Calculated properties

1. V₂ZrCo₃ (No. 123): HSEsol net magnetic moment μ 0.82 Bohr magnetons per atom
2. Hg₂Zn₃S₂Se₃ (No. 44): WC calculated band gap Eg 0.25 eV